At the LDA level, the (11-20) surface of InSiO3 (P-31m) (4.8 Å film) (remark: doubtful: it includes the strain energy of another functional's geometry) shows a γ_surf of 1.17 J m⁻².

At the PET-OMat-S (machine-learned potential) level, a (11-20)-oriented C3SiTiW surface (P3m1) (t_film = 6.3 Å) shows a γ_surf of 1.79 J m⁻².

According to MACE-MPA-0 (machine-learned potential), the (110) surface of Cu2CdSiS2Se2 (Fmm2) (13.9 Å film) has a γ_surf of 0.49 J m⁻².

At the PBEsol level, a (110)-oriented Cu2MnRb2Te4 surface (C2/m) (t_film = 7.6 Å) shows a γ_surf of 0.32 J m⁻².

At the r²SCAN+D3(BJ)+SOC level, a (11-20)-oriented AlAuTi surface (P63/mmc) (t_film = 8.8 Å) (remark: doubtful: it includes the strain energy of another functional's geometry) shows a γ_surf of 2.11 J m⁻².

At the r²SCAN+rVV10 level, a (110)-oriented Co3Ti2Y surface (P4/mmm) (t_film = 10.5 Å) shows a γ_surf of 1.92 J m⁻².

At the PBEsol level, a (11-20)-oriented MgTi5 surface (P-6m2) (t_film = 4.4 Å) shows a γ_surf of 1.79 J m⁻².

According to HSE06, a (100)-oriented CdSSe4Zn4 surface (I-4m2) (t_film = 6.0 Å) has a γ_surf of 0.39 J m⁻².

According to CHGNet 0.3.0 (machine-learned potential), the (110) surface of Zr3ZnN (Cmcm) (12.7 Å film) has a γ_surf of 1.21 J m⁻².

At the r²SCAN+rVV10+SOC level, a (110)-oriented AgPtScZn surface (F-43m) (t_film = 11.3 Å) shows a γ_surf of 1.41 J m⁻².

At the r2SCAN level, a (11-20)-oriented CdS surface (R3m) (t_film = 6.2 Å) shows a γ_surf of 0.48 J m⁻².

At the HSEsol level, the (100) surface of SrRuIrSi2 (I-4m2) (12.5 Å film) (remark: doubtful: it includes the strain energy of another functional's geometry) shows a γ_surf of 2.08 J m⁻².